We ran WC on a film, in (100) orientation, of Mg₅ZnO₆ (roughly 13 angstroms thick) and found that its electron affinity is 1.5 eV.

When the (100) surface plane of In₂GaP₃ in Imm2 (8.1 Å slab) is calculated with HSE06@PBE, the electron affinity is 3.7 eV.

When the neutral Si self-interstitial (Siᵢ) in Ti₂CoNiSi₈ in Cmmm (24-site supercell) is calculated with rev-vdW-DF2, the density of states within about 0.4 eV of the Fermi level is 0.331 states/eV per atom.

When a 2D sheet of PtSSe in C2/m (layer number N = 1) is calculated with optB86b-vdW, the calculated band gap is 1.4 eV.

When the (001) surface plane of C54 titanium disilicide (6.3 Å slab) is calculated with PET-OMat-S (machine-learned potential), the surface energy is 1.7 J/m².

When ordered Ga₀.₂Al₀.₈P₀.₂As₀.₈ in R3m is calculated with PBE, the volume is 23 Å³ per atom.

When silver subfluoride in P3̄m1 is calculated with WC, the density of states within about 0.4 eV of the Fermi level is 0.115 states/eV per atom.

We ran PBE on ordered Ge₀.₅Si₀.₅O₂ in C222₁ and found that its volume is 15 Å³ per atom.

When the (100) surface plane of K₄OI₂ in I4/mmm (10.7 Å slab) is calculated with PBE+D3(BJ), the calculated band gap is 1.5 eV.

We ran PBE on YLuNb₂O₈ in P1 and found that its mean electron effective mass is 2.06 electron masses.

When YScCl₆ in R3 is calculated with PET-OMAD-S+D3(BJ) (machine-learned potential) (remark: without LO-TO splitting), the highest zone-center phonon frequency is 319 cm⁻¹.

When MoGeSi in Cmcm is calculated with PBE, the bulk modulus is 183 GPa.

We ran HSEsol on the (110) surface plane of beta-lithium antimonide (18.5 Å slab) and found that its electron affinity is 2.8 eV. Measurements on Li3Sb (hexagonal, P63/mmc) find an electron affinity of 2.9 eV (n-type photocathode).

When a neutral W-on-Mo antisite in HfZrWMo3 in R3m (24-atom cell, from the pure elements) is calculated with PBEsol, the formation energy is 0.0 eV.

We ran MACE-MPA-0 (machine-learned potential) on YCo₄Ni in Cmmm and found that its transverse speed of sound in a polycrystal is 2.876 km/s and its elastic Debye temperature is 398.8 K.

We ran PBE on a neutral In-site vacancy (V_In) (6-fold site) in CuIn₅O₈ in F4̄3m (28-site supercell) and found that its mean outward shift of the defect site's first shell of neighbours is 0.233 Å and its largest shift of a host atom is 0.687 Å.